HSE06 with spin-orbit coupling predicts that Pb2InNbO6 (Imm2, #44) has a ΔEg (smallest vertical gap minus band gap, HSE06 with SOC) of 0.23 eV and a SOC-induced band gap narrowing (HSE06) of 0.22 eV.
PBEsol gives Sc2RuSi (Fm-3m, #225) a ρ of 5.53 g cm⁻³ and a DOS at the Fermi level of 0.45 per eV per atom.